Relaxed structures from a DFT study of Se on P's site at the P core of the 30° Shockley partial in InP (F-43m)

They can include metastable forms and reference structures, such as a clean host or a free molecule. Learned potentials proposed many of the starting structures, and made any amorphous part.

The defect in the dipole's cell (In288P287Se, charge +1), relaxed in r2SCAN:
576
Lattice="22.3452 -20.4671 0.9988 21.172 20.4671 -0.9253 0 0 16.707" pbc="T T T"
P 13.006 9.793 -0.406
In 27.551 7.216 -0.256
P 27.512 9.773 -0.257
In 15.438 10.637 -0.272
In 29.907 10.638 -0.34
P 17.899 6.39 -0.225
P 25.143 6.373 -0.196
In 20.323 7.231 -0.191
P 20.286 9.784 -0.206
In 22.701 10.629 -0.202
P 15.467 13.195 -0.248
P 22.699 13.185 -0.162
In 17.892 14.045 -0.171
In 25.104 14.033 -0.198
In 18 3.842 -0.146
In 25.222 3.818 -0.136
P 17.964 16.601 -0.077
P 25.129 16.59 -0.114
In 20.387 17.469 -0.056
In 15.891 0.426 0.042
In 22.946 0.413 0.025
P 18.298 -3.836 0.213
In 27.998 -2.977 0.234
P 13.558 -0.505 0.198
In 13.56 -3.07 0.316
P 30.529 -7.224 0.391
P 32.976 -3.739 0.368
In 11.177 -6.58 0.489
In 32.949 -6.316 0.483
P 11.228 -4.06 0.501
P 8.736 -7.285 0.622
In 6.343 -3.011 0.741
In 35.416 -2.924 0.849
P 6.397 -0.444 0.87
In 4.059 0.467 0.991
P 42.964 -0.44 1.1
In 40.568 0.425 1.168
P 4.405 3.003 1.243
P 35.62 -0.394 1.28
In 6.847 3.839 1.31
P 6.922 6.393 1.416
In 35.925 3.885 1.519
P 9.975 -0.645 1.639
P 35.968 6.437 1.56
In 9.356 7.214 1.616
P 11.902 2.912 1.722
P 33.521 3.127 1.69
In 31.146 7.283 1.703
P 31.129 9.831 1.732
In 11.795 10.68 1.665
P 14.25 6.389 1.769
P 28.762 6.385 1.827
P 16.656 9.789 1.825
In 26.312 10.624 1.839
In 14.309 3.84 1.859
In 28.828 3.824 1.888
P 21.527 6.377 1.904
In 16.68 7.236 1.855
In 23.941 7.223 1.893
P 23.904 9.779 1.883
In 19.078 10.636 1.882
P 19.092 13.192 1.92
P 26.304 13.181 1.876
In 21.507 14.045 1.936
P 31.264 -0.453 1.978
P 19.193 2.973 1.962
P 26.428 2.969 1.957
In 21.608 3.823 1.971
P 21.565 16.602 2.029
In 23.974 17.467 2.001
P 24.177 -0.442 2.111
In 19.36 0.423 2.141
In 26.578 0.415 2.071
P 16.958 -0.431 2.199
In 12.239 0.395 2.169
P 19.529 -17.483 2.299
In 21.933 -16.618 2.251
P 22.003 -14.061 2.336
In 24.415 -13.207 2.341
In 21.996 -6.393 2.341
P 21.93 -3.838 2.266
In 17.111 -2.988 2.308
In 24.344 -2.992 2.271
In 33.509 0.66 2.334
In 17.198 -13.194 2.399
P 17.201 -10.639 2.43
P 24.443 -10.65 2.372
In 19.609 -9.795 2.378
In 26.861 -9.801 2.416
P 19.584 -7.239 2.363
P 26.856 -7.245 2.384
P 14.719 -3.861 2.429
P 29.233 -3.836 2.356
In 31.653 -2.949 2.393
In 14.756 -6.42 2.458
In 29.277 -6.391 2.459
In 9.961 -3.117 2.485
P 31.729 -10.683 2.556
In 12.374 -9.827 2.569
P 12.358 -7.274 2.614
P 34.164 -7.215 2.599
In 7.531 -6.442 2.718
In 36.599 -6.395 2.828
P 7.558 -3.887 2.777
In 7.819 0.43 2.805
P 36.658 -3.838 2.919
In 39.105 -3.007 3.018
P 2.976 -0.44 3.098
P 39.371 -0.459 3.237
In 0.585 0.436 3.16
In 36.98 0.374 3.35
P 8.135 2.931 3.373
P 37.098 2.958 3.572
In 10.586 3.731 3.747
P 10.586 6.312 3.722
In 34.773 7.265 3.666
In 32.38 3.985 3.806
P 32.344 6.514 3.796
In 13.001 7.223 3.838
P 13.007 9.792 3.772
In 29.925 10.653 3.832
In 27.558 7.234 3.917
P 27.524 9.791 3.918
In 15.434 10.643 3.903
P 15.456 13.203 3.929
P 15.528 2.969 3.974
P 30.036 2.967 3.963
In 17.959 3.82 4.03
In 25.223 3.822 4.038
P 17.891 6.375 3.953
P 25.152 6.379 3.979
In 20.313 7.224 3.988
P 20.287 9.781 3.97
In 22.703 10.633 3.975
P 22.714 13.192 4.013
In 17.881 14.044 4.011
In 25.123 14.049 3.978
In 30.124 0.388 4.106
P 22.819 2.969 4.066
P 17.943 16.6 4.113
P 25.189 16.612 4.06
In 20.362 17.464 4.126
P 27.732 -0.45 4.197
P 20.587 -0.439 4.215
In 15.664 0.423 4.244
In 22.982 0.418 4.191
P 23.131 -17.474 4.336
In 25.547 -16.609 4.34
In 18.315 -16.629 4.396
P 25.628 -14.054 4.431
In 20.793 -13.208 4.43
P 23.208 -7.242 4.437
P 18.322 -3.843 4.39
P 25.565 -3.845 4.379
In 20.725 -2.992 4.351
In 27.984 -2.992 4.418
P 13.225 -0.441 4.387
P 18.387 -14.065 4.475
In 28.048 -13.203 4.497
P 20.811 -10.649 4.465
P 28.091 -10.644 4.513
In 16.002 -9.805 4.531
In 23.224 -9.799 4.457
P 15.978 -7.252 4.529
In 18.38 -6.399 4.455
In 25.626 -6.399 4.462
P 32.991 -3.727 4.541
In 13.476 -2.996 4.488
P 13.602 -10.658 4.625
In 30.516 -9.79 4.625
P 30.534 -7.22 4.565
In 11.114 -6.368 4.675
In 32.953 -6.308 4.658
P 11.059 -3.773 4.694
P 8.732 -7.259 4.797
In 6.43 -3.003 4.907
In 35.457 -2.967 5.02
P 6.737 -0.441 4.994
In 4.289 0.428 5.134
In 33.596 0.653 5.13
P 42.882 -0.443 5.289
In 40.491 0.429 5.371
P 4.443 2.982 5.409
P 35.842 -0.471 5.484
In 6.875 3.822 5.456
P 6.931 6.383 5.578
In 35.952 3.894 5.678
P 35.977 6.443 5.742
In 9.358 7.216 5.776
In 11.794 10.684 5.837
P 11.845 2.882 5.913
P 33.565 3.104 5.863
P 14.232 6.363 5.944
In 31.139 7.295 5.902
P 31.127 9.84 5.913
In 14.276 3.801 6.034
In 28.817 3.83 6.03
P 28.757 6.39 6
In 16.662 7.223 6.026
P 16.65 9.78 5.997
In 26.311 10.618 6.016
P 19.192 2.974 6.128
P 26.419 2.969 6.131
In 21.607 3.822 6.144
P 21.529 6.375 6.079
In 23.942 7.22 6.066
P 23.902 9.776 6.059
In 19.074 10.629 6.055
P 19.094 13.186 6.091
P 26.297 13.173 6.058
In 21.508 14.044 6.106
P 31.471 -0.38 6.181
P 21.572 16.602 6.193
In 23.979 17.475 6.156
P 16.969 -0.437 6.289
P 24.15 -0.446 6.304
In 19.366 0.424 6.273
In 26.541 0.416 6.273
In 21.918 -16.614 6.427
P 19.511 -17.48 6.475
P 21.999 -14.057 6.512
In 24.409 -13.196 6.516
P 24.445 -10.64 6.547
P 19.583 -7.238 6.548
In 21.995 -6.395 6.524
P 14.711 -3.858 6.547
P 21.928 -3.84 6.453
P 29.26 -3.812 6.528
In 17.104 -2.991 6.462
In 24.341 -2.996 6.454
In 17.206 -13.191 6.577
P 17.204 -10.637 6.617
In 19.611 -9.794 6.56
In 26.865 -9.792 6.592
P 26.866 -7.234 6.56
In 14.758 -6.416 6.613
In 29.289 -6.373 6.632
In 31.683 -2.903 6.568
In 12.099 0.399 6.576
P 31.729 -10.68 6.73
In 12.375 -9.83 6.705
P 12.36 -7.279 6.702
P 34.161 -7.213 6.775
In 7.525 -6.456 6.906
In 9.924 -3.109 6.92
In 36.596 -6.397 7.017
P 7.526 -3.907 6.997
P 36.647 -3.842 7.127
In 39.085 -2.992 7.207
P 3.002 -0.429 7.184
In 7.678 0.445 7.224
In 0.605 0.436 7.275
P 39.312 -0.441 7.461
In 36.92 0.454 7.605
P 8.084 2.966 7.573
P 9.928 -0.631 7.744
P 37.1 3.008 7.762
In 34.761 7.278 7.842
In 10.548 3.757 7.905
P 10.573 6.332 7.898
P 13.006 9.797 7.945
In 32.366 3.902 7.954
P 32.352 6.457 7.962
In 12.995 7.23 8.001
In 29.907 10.639 8.013
P 15.556 2.976 8.143
P 30 3.001 8.129
P 17.898 6.389 8.125
In 27.551 7.216 8.098
P 20.285 9.783 8.147
P 27.512 9.773 8.097
In 15.438 10.637 8.077
P 15.467 13.196 8.105
In 30.18 0.454 8.211
P 22.813 2.966 8.243
In 17.973 3.84 8.196
In 25.222 3.817 8.218
P 25.143 6.372 8.158
In 20.319 7.229 8.161
In 22.7 10.628 8.151
P 22.698 13.184 8.191
In 17.892 14.045 8.182
In 25.103 14.032 8.155
P 25.126 16.589 8.239
P 27.786 -0.435 8.344
P 17.965 16.601 8.277
In 20.387 17.47 8.298
P 20.536 -0.434 8.396
In 15.86 0.442 8.394
In 22.943 0.413 8.378
P 23.132 -17.475 8.499
In 25.548 -16.611 8.491
In 20.705 -2.987 8.527
P 13.521 -0.477 8.509
In 18.329 -16.619 8.583
P 25.628 -14.055 8.596
In 20.798 -13.206 8.61
P 20.819 -10.647 8.642
In 23.231 -9.797 8.636
P 23.217 -7.241 8.614
In 18.364 -6.393 8.633
In 25.634 -6.393 8.637
P 18.296 -3.834 8.565
P 25.579 -3.838 8.553
In 27.999 -2.978 8.588
P 18.393 -14.059 8.655
In 28.051 -13.213 8.657
P 28.09 -10.651 8.686
In 15.984 -9.797 8.709
P 15.956 -7.238 8.707
P 30.529 -7.219 8.741
P 32.977 -3.737 8.721
In 13.546 -3.038 8.656
P 13.575 -10.63 8.802
In 30.511 -9.787 8.793
In 11.175 -6.574 8.84
In 32.949 -6.314 8.835
P 11.226 -4.055 8.851
P 8.736 -7.285 8.975
In 6.341 -3.012 9.089
In 35.417 -2.924 9.202
P 6.385 -0.446 9.215
In 4.05 0.467 9.342
P 42.964 -0.44 9.453
In 40.568 0.425 9.521
P 35.621 -0.393 9.634
P 4.39 3.003 9.593
In 6.827 3.843 9.632
P 6.913 6.396 9.766
In 35.926 3.885 9.873
P 35.969 6.437 9.913
In 9.339 7.242 9.939
P 9.968 -0.645 9.986
P 11.9 2.92 10.041
P 33.522 3.127 10.043
In 11.797 10.684 10.013
P 14.25 6.394 10.108
In 31.146 7.284 10.057
P 31.13 9.832 10.085
In 14.307 3.845 10.188
In 28.828 3.824 10.241
P 28.762 6.385 10.18
In 16.681 7.237 10.202
In 23.94 7.222 10.246
P 16.656 9.791 10.177
P 23.903 9.779 10.236
In 19.078 10.637 10.234
In 26.312 10.623 10.192
P 26.303 13.181 10.229
P 31.264 -0.453 10.332
P 19.189 2.973 10.302
P 26.428 2.969 10.31
In 21.605 3.822 10.321
P 21.526 6.376 10.257
P 19.092 13.193 10.274
In 21.507 14.045 10.289
In 26.579 0.415 10.424
P 21.565 16.602 10.383
In 23.974 17.466 10.353
P 16.947 -0.429 10.543
P 24.177 -0.443 10.463
In 12.226 0.406 10.502
In 19.352 0.424 10.49
In 21.933 -16.618 10.604
P 21.931 -3.838 10.619
In 24.345 -2.993 10.624
P 19.529 -17.483 10.653
P 22.004 -14.061 10.689
In 24.416 -13.208 10.692
P 24.445 -10.65 10.725
In 19.61 -9.796 10.731
P 19.585 -7.239 10.715
P 26.857 -7.245 10.738
In 21.997 -6.394 10.694
P 29.234 -3.836 10.71
In 17.107 -2.986 10.658
In 31.654 -2.948 10.747
In 33.509 0.661 10.686
In 17.199 -13.194 10.753
P 17.202 -10.639 10.783
In 26.862 -9.802 10.766
In 14.752 -6.409 10.807
In 29.278 -6.391 10.812
P 14.71 -3.847 10.769
In 9.958 -3.115 10.832
P 31.724 -10.662 10.906
In 12.375 -9.825 10.922
P 12.357 -7.271 10.965
P 34.164 -7.212 10.952
In 7.53 -6.442 11.07
P 7.555 -3.887 11.128
In 7.816 0.41 11.143
In 36.6 -6.393 11.18
P 36.659 -3.836 11.273
In 39.106 -3.006 11.371
P 2.974 -0.44 11.452
In 0.583 0.435 11.515
P 39.372 -0.458 11.591
In 36.98 0.374 11.704
P 8.081 2.924 11.719
P 37.099 2.959 11.926
In 10.468 3.837 11.893
In 34.774 7.265 12.019
P 10.576 6.37 12.068
P 32.344 6.514 12.149
P 13.007 9.796 12.125
In 32.38 3.985 12.159
In 13.015 7.23 12.171
In 29.925 10.653 12.185
P 15.538 2.96 12.305
P 30.036 2.967 12.317
P 17.89 6.375 12.304
P 25.152 6.379 12.332
In 20.315 7.225 12.34
In 27.558 7.234 12.27
P 20.287 9.781 12.323
P 27.524 9.791 12.272
In 15.436 10.646 12.253
In 22.703 10.633 12.328
P 15.456 13.205 12.282
In 25.123 14.048 12.331
P 22.817 2.969 12.417
In 17.977 3.821 12.375
In 25.222 3.822 12.391
P 22.714 13.193 12.366
In 17.882 14.045 12.364
P 25.189 16.612 12.414
In 22.982 0.418 12.542
In 30.124 0.388 12.46
P 17.944 16.601 12.467
In 20.363 17.465 12.48
P 27.733 -0.451 12.551
P 20.586 -0.44 12.562
In 15.677 0.415 12.6
P 23.128 -17.474 12.691
In 25.543 -16.608 12.694
P 18.322 -3.844 12.738
P 25.565 -3.846 12.732
In 20.725 -2.993 12.702
P 13.223 -0.434 12.728
In 18.316 -16.629 12.75
P 18.388 -14.066 12.828
P 25.624 -14.053 12.786
In 20.794 -13.209 12.784
In 28.042 -13.199 12.845
P 20.812 -10.649 12.818
In 23.225 -9.8 12.81
P 23.208 -7.243 12.79
In 18.38 -6.4 12.806
In 25.627 -6.4 12.815
In 13.477 -3.004 12.837
In 27.985 -2.992 12.772
P 28.089 -10.641 12.868
In 16.001 -9.803 12.882
P 15.976 -7.249 12.877
P 30.533 -7.218 12.921
P 32.991 -3.727 12.896
P 13.602 -10.657 12.977
In 30.514 -9.787 12.981
In 11.114 -6.371 13.027
In 32.953 -6.308 13.012
P 11.058 -3.772 13.043
P 8.731 -7.258 13.15
In 6.43 -3.005 13.258
P 6.737 -0.441 13.343
In 35.458 -2.967 13.374
In 4.287 0.426 13.487
In 33.596 0.653 13.484
P 42.883 -0.443 13.645
In 40.492 0.429 13.726
P 35.842 -0.471 13.837
P 4.44 2.981 13.766
In 6.862 3.838 13.818
P 6.922 6.39 13.934
In 35.952 3.894 14.031
P 35.977 6.443 14.095
In 9.342 7.221 14.144
P 33.565 3.104 14.216
In 11.795 10.682 14.193
Se 11.853 2.88 14.253
P 14.232 6.385 14.3
In 31.139 7.295 14.255
P 31.127 9.84 14.266
In 28.816 3.83 14.383
In 14.45 3.855 14.402
P 21.529 6.376 14.432
P 28.756 6.39 14.353
In 16.678 7.235 14.381
In 23.942 7.22 14.42
P 16.652 9.788 14.351
P 23.902 9.776 14.413
In 19.078 10.632 14.409
In 26.311 10.618 14.369
P 19.095 13.188 14.445
P 26.297 13.174 14.412
P 31.471 -0.381 14.534
P 19.195 2.973 14.481
P 26.418 2.969 14.484
In 21.611 3.822 14.497
In 21.51 14.045 14.46
P 21.573 16.603 14.547
In 23.981 17.476 14.511
P 16.98 -0.445 14.639
In 19.378 0.423 14.625
In 26.541 0.416 14.625
P 24.15 -0.446 14.656
P 19.512 -17.48 14.83
In 21.918 -16.615 14.784
P 21.927 -3.84 14.805
In 17.109 -3.002 14.815
In 24.341 -2.995 14.806
P 21.998 -14.057 14.867
In 17.206 -13.191 14.929
In 24.408 -13.196 14.872
P 24.444 -10.64 14.901
In 19.61 -9.794 14.912
In 26.864 -9.792 14.948
P 19.582 -7.238 14.9
P 26.866 -7.234 14.915
In 21.994 -6.395 14.876
P 14.713 -3.861 14.898
P 29.26 -3.813 14.883
In 31.683 -2.904 14.922
P 17.203 -10.636 14.968
In 14.759 -6.422 14.964
In 29.289 -6.373 14.989
In 12.128 0.236 14.96
P 31.728 -10.679 15.088
In 12.375 -9.831 15.058
P 12.36 -7.28 15.055
P 34.161 -7.215 15.13
In 7.525 -6.458 15.26
In 9.924 -3.13 15.273
In 36.596 -6.398 15.372
P 7.523 -3.907 15.352
P 36.646 -3.843 15.481
P 3.006 -0.428 15.541
In 39.085 -2.992 15.561
In 0.607 0.436 15.631
In 7.671 0.44 15.575
P 39.312 -0.441 15.815
P 8.081 2.961 15.926
In 36.919 0.454 15.959
P 9.921 -0.642 16.105
P 37.099 3.008 16.116
In 34.761 7.278 16.195
In 32.365 3.902 16.307
P 10.581 6.325 16.251
P 32.352 6.456 16.315
In 10.497 3.765 16.394
In 13.004 7.227 16.379
P 15.579 2.966 16.528
P 29.999 3.001 16.482
In 30.179 0.454 16.564
P 22.814 2.966 16.598
P 27.785 -0.434 16.697
P 20.539 -0.435 16.751
P 23.136 -17.475 16.856
In 18.328 -16.619 16.937
In 25.552 -16.611 16.853
P 25.578 -3.837 16.907
In 20.707 -2.988 16.88
P 18.392 -14.058 17.008
P 25.627 -14.055 16.952
In 20.797 -13.205 16.964
In 28.048 -13.212 17.024
P 28.09 -10.651 17.043
P 20.818 -10.647 16.996
In 23.229 -9.796 16.99
P 23.216 -7.24 16.967
In 18.365 -6.395 16.986
In 25.633 -6.392 16.991
In 15.985 -9.8 17.061
P 15.956 -7.241 17.059
P 13.574 -10.631 17.155
In 30.513 -9.793 17.157
